DFT results

PET-OMAD-S (machine-learned potential) predicts that In3AlAs4 (P3m1) (+1.5% biaxial strain in the (0001) plane, other dimensions held) has a lowest zone-center optical phonon frequency (negative if imaginary) of 36.71 cm⁻¹. MACE-MPA-0 (machine-learned potential) gives L12 ZrPt3 (Pm-3m) ((001) in-plane biaxial strain of +1.5%) a lowest zone-center optical phonon frequency (negative if imaginary) of 99.62 cm⁻¹.